{"formula": "Li3PS4", "sg": "#217", "xc": "HSE06+BSE", "RI at 589 nm (incl. excitons)": 2.487}